First-principles data

HSE06 gives platinum substituting for gallium (Pt_Ga) in gallium nitride (GaN) (charge 0, spin 3/2, about C3v symmetry, nucleus: Ga with 4 N at 1.94 to 1.95 Å, 6.38 Å from the atom with the most spin, mean of 6 alike) (remark: the isotropic part lacks core polarization) an A_iso(⁶⁹Ga) of 1.37 MHz and an axial hyperfine coupling constant b of ⁶⁹Ga (with A∥ = a + 2b) of 0.21 MHz.
DD-PBE0 on HSE06 geometries predicts that gallium substituting for silicon (Ga_Si) in β-Si3N4 [P63/m] (charge 0, spin 1/2, about Cs symmetry, nucleus: Ga with 4 N at 1.85 to 1.95 Å, part of the defect, 1.95 Å from the atom with the most spin) (remark: the isotropic part lacks core polarization) has an A_iso(⁶⁹Ga) of -58.0 MHz and an axial hyperfine coupling constant b of ⁶⁹Ga (with A∥ = a + 2b) of -1.86 MHz.
HSE06 predicts that Sn on Ga's site next to interstitial F in InGaZnO4 [P2/m] (Ga and Zn ordered in rows, charge +1, spin 1/2, about Cs symmetry, nucleus: Ga with 5 O at 1.90 to 2.01 Å, 2.01 Å from the atom with the most spin) (remark: the isotropic part lacks core polarization) has an A_iso(⁶⁹Ga) of -119 MHz and an axial hyperfine coupling constant b of ⁶⁹Ga (with A∥ = a + 2b) of -2.86 MHz.
HSE06 predicts that a complex of nitrogen substituting for oxygen and fluorine substituting for oxygen (N_O–F_O) in monoclinic Ga2O3 (charge +1, spin 1/2, on the O site with 3 Ga at a mean 1.91 Å and the O site with 3 Ga at a mean 1.87 Å, about C1 symmetry, nucleus: Ga with 3 O at 1.83 to 1.86 Å and 1 N at 1.89 Å, 1.89 Å from the atom with the most spin) (remark: the isotropic part lacks core polarization) has an A_iso(⁶⁹Ga) of -118 MHz and an axial hyperfine coupling constant b of ⁶⁹Ga (with A∥ = a + 2b) of 2.86 MHz.
r²SCAN on HSE06 geometries predicts that a complex of a missing gallium atom and a missing arsenic atom (v_Ga–v_As) in gallium arsenide (GaAs) (charge +1, spin 1/2, about Cs symmetry, nucleus: Ga with 4 As at 2.41 to 2.51 Å, 4.6 Å from the atom with the most spin, mean of 2 alike) (remark: sensitive to the k-mesh; rough, as it's sensitive to the k-mesh; the isotropic part lacks core polarization; in a test radical the isotropic part was over 25% off the all-electron value) has an A_iso(⁶⁹Ga) of -15.2 MHz and an axial hyperfine coupling constant b of ⁶⁹Ga (with A∥ = a + 2b) of -0.49 MHz.
r²SCAN on HSE06 geometries gives a complex of a substitutional gallium dopant and a substitutional gallium dopant (Ga_Si–Ga_Si) in Si (charge -1, spin 1/2, about D3d symmetry, nucleus: Ga with 3 Si at 2.38 Å and 1 Ga at 2.59 Å, part of the defect and with the most spin, mean of 2 alike) (remark: the isotropic part lacks core polarization; in a test radical the isotropic part was over 25% off the all-electron value) an A_iso(⁶⁹Ga) of 7.49 MHz and an axial hyperfine coupling constant b of ⁶⁹Ga (with A∥ = a + 2b) of 77.0 MHz.
PBEsol on HSE06 geometries predicts that a missing phosphorus atom (v_P) in gallium phosphide (GaP) (charge -2, spin 1/2, about C2 symmetry, nucleus: Ga with 3 P at 2.39 to 2.58 Å and 1 Ga at 2.73 Å, 3.25 Å from the atom with the most spin, mean of 2 alike) (remark: this charge is never the stable one; rough, as it's sensitive to the k-mesh; the isotropic part lacks core polarization) has an A_iso(⁶⁹Ga) of 318 MHz and an axial hyperfine coupling constant b of ⁶⁹Ga (with A∥ = a + 2b) of 8.06 MHz.